DFT results

* Sr2PtLi (R3m): PET-MAD-S 1.6 (machine-learned potential) energy of formation -0.55 eV/atom